Calculated properties

harmonic transition-state theory on optB88-vdW//rev-vdW-DF2 gives the decomposition of surface-bound CH2CC(O)CHCCC to surface-bound CHCC(O)CHCCC and hydrogen adatom on Ir(211) (remark: the same calculation in rev-vdW-DF2 missed its lab check on barriers) a log10 of the forward rate constant in s⁻¹ (200 °C) of 4.4, a log10 of the forward rate constant in s⁻¹ (300 °C) of 5.9, a log10 of the forward rate constant in s⁻¹ (400 °C) of 7.0 and a log10 of the backward rate constant in s⁻¹ (300 °C, per site at unit coverages) of 3.6.
r2SCAN on r2SCAN+rVV10 geometries predicts that the reaction Si-O + H2 → Si-H + H-O of one molecule with one Si-O bond in amorphous HfSiO4 (at one 1.61 Å bond picked as typical, with the attacked Si bonded to 4 O, and the leaving O to 2 Si at an angle of 136° to the bond) (remark: the same calculation in r2SCAN+rVV10 missed its lab check on reaction energies; a learned potential made the glass; other bonds change too; the search is unsure in glasses with a metal; the attacked bond doesn't fully break) has a reaction energy (from the free gas and the empty glass, negative if favourable) of 1.93 eV.
LDA on r2SCAN geometries predicts that shear displacement of 1/3[2-1-10] across the (0001) slip plane in Sc (No. 194) (remark: not checked against measurements) has a unstable stacking fault energy (also relaxed sideways) of 232 mJ/m².
ωB97X-D3(BJ) gives gaseous TeOBr⁺ (singlet, cation of: bromooxotellurium) a Hirshfeld charge on the Te atom of 1.00 e, a Hirshfeld charge on the O atom of -0.19 e and a Hirshfeld charge on the Br atom of 0.19 e.
r2SCAN+rVV10 predicts that the reaction Si-N + NH3 → Si-NH2 + H-N of one molecule with one Si-N bond in amorphous hydrogenated silicon-rich nitride (SiN:H) with 13 atomic percent hydrogen (simulation cell Si52N56H16) (at one 1.78 Å bond picked for a low transition state, with the attacked Si bonded to 3 N and 1 Si, and the leaving N to 3 Si at angles of 103° and 113° to the bond, in the product) (remark: the glass is a bond-switching model) has a Bader charge of the attacked Si of 2.60 e, a Bader charge of the leaving N of -2.00 e, a Bader charge of the molecule's N of -1.58 e and a Bader charge of the transferred H of 0.46 e.
r2SCAN+rVV10 predicts that an inhibitor layer of 1,2,4-triazole (bound by triazole → C2H3N3*) on pristine Mo(110) (1.54 nm² supercell) (remark: this method missed its lab check on layers' densities and losses) has a reaction energy per added molecule (from 0 to 0.7 per nm²) of -4.88 eV, a reaction energy per added molecule (from 0.7 to 1.3 per nm²) of -4.96 eV, a reaction energy per added molecule (from 1.3 to 2 per nm²) of -5.46 eV, a reaction energy per added molecule (from 2 to 2.6 per nm²) of -4.76 eV and a reaction energy per added molecule (from 2.6 to 3.3 per nm²) of -2.30 eV.
transition-state theory on rev-vdW-DF2//r2SCAN+rVV10 predicts that MoO2Cl2 adsorbed on a full inhibitor layer of trimethoxy(phenyl)silane (bound by SiPh(OMe)3 → SiC8H11O2* + CH3O*; 1.1 per nm²) on clean TiN (100) facet (in-plane cell area 1.78 nm², pressure of the gas 10 Pa) (remark: not checked against measurements; its electronic state is in doubt; with estimated vibrations) has a log10 of the equilibrium fractional coverage by the intact molecule, ignoring reactions (400 °C) of 0.0.
B2GP-PLYP-D3(BJ)//ωB97X-D3(BJ) gives the gas-phase dissociation Mo(O)HCl → Mo(O)H + Cl (remark: not checked against measurements) a bond dissociation energy at 0 K of 4.73 eV.